We ran r²SCAN on a random alloy of YV0.5P0.5O4 (space group I41/amd) and found that its average V–O nearest-neighbor distance is 1.70 Å and its average P–O nearest-neighbor distance is 1.55 Å.

When a statistically disordered mixed crystal of Sn(Se1−xOx)2 (x = 0.076) (space group P-3m1) is calculated with r2SCAN+rVV10, the average Sn–Se nearest-neighbor distance is 2.71 Å and the average Sn–O nearest-neighbor distance is 2.16 Å.

We ran r²SCAN on a statistically disordered mixed crystal of MoxMn1−xB (x = 0.5) (space group Cmcm) and found that its average Mo–B nearest-neighbor distance is 2.32 Å and its average Mn–B nearest-neighbor distance is 2.27 Å.

When a statistically disordered mixed crystal of InxRu1−xSb (x = 0.867) (space group F-43m) is calculated with r2SCAN+rVV10, the average In–Sb nearest-neighbor distance is 2.83 Å and the average Ru–Sb nearest-neighbor distance is 2.54 Å.

We ran r²SCAN on a statistically disordered mixed crystal of PbxRh1−xO2 (x = 0.75) (space group P4_2/mnm) and found that its average Pb–O nearest-neighbor distance is 2.17 Å and its average Rh–O nearest-neighbor distance is 2.00 Å.

When a statistically disordered mixed crystal of CuInxAl1−xTe2 (x = 0.1) (space group I-42d) is calculated with r2SCAN+rVV10, the average In–Te nearest-neighbor distance is 2.79 Å and the average Al–Te nearest-neighbor distance is 2.63 Å.

We ran r²SCAN on a statistically disordered mixed crystal of ScxCa1−xS (x = 0.733) (space group Fm-3m) and found that its average Sc–S nearest-neighbor distance is 2.64 Å and its average Ca–S nearest-neighbor distance is 2.73 Å.

We ran r²SCAN on a statistically disordered mixed crystal of Ag1−xHfx (x = 0.25) (space group P6_3/mmc) and found that its average Ag–Ag nearest-neighbor distance is 2.95 Å, its average Ag–Hf nearest-neighbor distance is 2.97 Å and its average Hf–Hf nearest-neighbor distance is 3.02 Å.